Simulation summary

MoO5P (P4/n) was studied in r2SCAN+U+rVV10, where its net magnetization equals 0.15 T.